First-principles data

1. B20 RuSi, neutral V_{Ru} center, 32-atom cell: DFT-PBE calculated energy gap between occupied and unoccupied states 0.000 eV
2. ScInSb₂Te₆, freestanding sheet: DFT-PBEsol calculated energy gap between occupied and unoccupied states 0.078 eV
3. AlBNP (P6̄m2, no. 187), neutral B_{P} center, under +1.5% of biaxial strain in the (0001) plane (on the ordered crystal's own axes), 48-atom cell: hybrid DFT (HSE06) calculated energy gap between occupied and unoccupied states 0.611 eV
4. CdHgSSe (R3m, no. 160), neutral Hᵢ center, 28-atom cell: DFT (LDA) calculated energy gap between occupied and unoccupied states 0.000 eV
5. Bi2Ti4O11 (C2/m), P substituting for O (site 2 of 6), 9.09% P: PBE0 calculated energy gap between occupied and unoccupied states 0.000 eV
6. CdSnO₃ (cadmium tin oxide) (R32, no. 155), N_{O} center (4-fold site), 8.33% N: DFT-PBEsol calculated energy gap between occupied and unoccupied states 0.000 eV
7. Mo2S2SeTe (P3m1), neutral Mo vacancy (next to 6 S), 24-atom cell: PBEsol0 (remark: doubtful: the moment doesn't fit the electron count, so bands are partly filled on this k-mesh) calculated energy gap between occupied and unoccupied states 0.000 eV, net spin magnetic moment per cell 1.5 μ_B, maximum local spin moment 0.184 μ_B
8. Mg₃GaAlO₆ (magnesium gallium aluminum oxide) (R3m, no. 160), N_{O} center (site 4 of 6), 1 in 24: hybrid DFT (HSE06) calculated energy gap between occupied and unoccupied states 2.737 eV, net spin magnetic moment per cell 1 μ_B, maximum local spin moment 0.599 μ_B